Calculated properties

| Formula | Symmetry | Method | Result |
|---|---|---|---|
| LiPbY | F-43m, cubic | HSE06 with spin-orbit coupling | proportion of conduction band edge spin polarization along one axis, HSE06 hybrid functional 50 %; CBM spin splitting (HSE06) 3 meV; HSE06+SOC band gap 0.87 eV; valence-band-edge spin splitting calculated with HSE06 5 meV; HSE06 linear spin-splitting constant α_CBM 0.17 eV Å; HSE06 k-linear spin-splitting coefficient at the VBM 0.26 eV Å |
| ordered CdI0.5Br1.5 | Pm, monoclinic | HSE06 with spin-orbit coupling | proportion of conduction band edge spin polarization along one axis, HSE06 hybrid functional 53 %; CBM spin splitting (HSE06) 1 meV; HSE06+SOC band gap 3.22 eV; fraction of the valence-band-edge spin texture along a single axis (HSE06) 91 %; valence-band-edge spin splitting calculated with HSE06 28 meV; CBM Rashba splitting coefficient calculated with HSE06 0.11 eV Å |
| AsBiCaSrZn | Cmc21, orthorhombic | HSE06 with spin-orbit coupling | proportion of conduction band edge spin polarization along one axis, HSE06 hybrid functional 100 %; CBM spin splitting (HSE06) 77 meV; HSE06+SOC band gap 0.26 eV; fraction of the valence-band-edge spin texture along a single axis (HSE06) 100 %; valence-band-edge spin splitting calculated with HSE06 227 meV; CBM Rashba splitting coefficient calculated with HSE06 1.81 eV Å |
| AlHTe2 | Pm, monoclinic | HSE06 with spin-orbit coupling | proportion of conduction band edge spin polarization along one axis, HSE06 hybrid functional 100 %; CBM spin splitting (HSE06) 1 meV; HSE06+SOC band gap 1.96 eV; fraction of the valence-band-edge spin texture along a single axis (HSE06) 100 %; valence-band-edge spin splitting calculated with HSE06 32 meV; CBM Rashba splitting coefficient calculated with HSE06 0.08 eV Å |
| GeI3Tl | R3m, rhombohedral | HSE06 with spin-orbit coupling | proportion of conduction band edge spin polarization along one axis, HSE06 hybrid functional 50 %; CBM spin splitting (HSE06) 100 meV; HSE06+SOC band gap 0.87 eV; fraction of the valence-band-edge spin texture along a single axis (HSE06) 50 %; valence-band-edge spin splitting calculated with HSE06 8 meV; CBM Rashba splitting coefficient calculated with HSE06 1.69 eV Å |
| BaPtSe | P213 | HSE06 with spin-orbit coupling | proportion of conduction band edge spin polarization along one axis, HSE06 hybrid functional 33 %; CBM spin splitting (HSE06) 5 meV; HSE06+SOC band gap 0.78 eV; valence-band-edge spin splitting calculated with HSE06 142 meV; HSE06 linear spin-splitting constant α_CBM 0.22 eV Å; overall single-axis fraction of the CBM spin texture (HSE06) 33 % |
| KNaO3Pb2 | P2221, orthorhombic | HSE06 with spin-orbit coupling | proportion of conduction band edge spin polarization along one axis, HSE06 hybrid functional 52 %; CBM spin splitting (HSE06) 137 meV; HSE06+SOC band gap 1.64 eV; fraction of the valence-band-edge spin texture along a single axis (HSE06) 42 %; valence-band-edge spin splitting calculated with HSE06 10 meV; CBM Rashba splitting coefficient calculated with HSE06 1.22 eV Å |
| AgISeSn | P3m1, trigonal | HSE06 with spin-orbit coupling | proportion of conduction band edge spin polarization along one axis, HSE06 hybrid functional 50 %; CBM spin splitting (HSE06) 168 meV; HSE06+SOC band gap 1.36 eV; valence-band-edge spin splitting calculated with HSE06 70 meV; CBM Rashba splitting coefficient calculated with HSE06 1.29 eV Å; overall single-axis fraction of the CBM spin texture (HSE06) 50 % |
| BrF3 | Cmc21, orthorhombic | HSE06 with spin-orbit coupling | proportion of conduction band edge spin polarization along one axis, HSE06 hybrid functional 92 %; CBM spin splitting (HSE06) 37 meV; HSE06+SOC band gap 4.03 eV; fraction of the valence-band-edge spin texture along a single axis (HSE06) 100 %; valence-band-edge spin splitting calculated with HSE06 2 meV; CBM Rashba splitting coefficient calculated with HSE06 0.32 eV Å |
| Ag3I3PbSe | R3m, rhombohedral | HSE06 with spin-orbit coupling | proportion of conduction band edge spin polarization along one axis, HSE06 hybrid functional 50 %; CBM spin splitting (HSE06) 172 meV; HSE06+SOC band gap 1.27 eV; valence-band-edge spin splitting calculated with HSE06 107 meV; CBM Rashba splitting coefficient calculated with HSE06 1.92 eV Å; Rashba parameter at the valence band maximum (HSE06) 0.00 eV Å |
| I3PPbZn2 | Amm2, orthorhombic | HSE06 with spin-orbit coupling | proportion of conduction band edge spin polarization along one axis, HSE06 hybrid functional 81 %; CBM spin splitting (HSE06) 51 meV; HSE06+SOC band gap 1.33 eV; valence-band-edge spin splitting calculated with HSE06 21 meV; CBM Rashba splitting coefficient calculated with HSE06 0.73 eV Å; overall single-axis fraction of the CBM spin texture (HSE06) 78 % |
| BrCsGeI2 | Cm, monoclinic | HSE06 with spin-orbit coupling | proportion of conduction band edge spin polarization along one axis, HSE06 hybrid functional 93 %; CBM spin splitting (HSE06) 27 meV; HSE06+SOC band gap 1.05 eV; fraction of the valence-band-edge spin texture along a single axis (HSE06) 60 %; valence-band-edge spin splitting calculated with HSE06 2 meV; CBM Rashba splitting coefficient calculated with HSE06 0.89 eV Å |